r²SCAN+U+rVV10 gives Mg2NiO3 (space group C2/m) a shear modulus of 129 GPa and a Young's modulus of 314 GPa. r²SCAN gives rhombohedral Fe₃Si₂ (space group No. 166) a density of 5.85 g/cm³, an energy above competing phases of 68 meV/atom, a cohesive energy of 4.85 eV/atom and a states at Fermi level of 0.35 per eV per atom. r²SCAN gives Znᵢ in tetragonal Pr₄Sn₁₅Sr (space group No. 123) (remark: with the framework broken) a binding energy of one added Zn atom of -0.20 eV. r²SCAN+rVV10 gives the (102) surface of LaCdAsO (space group P4/nmm) an ionization potential of 3.72 eV.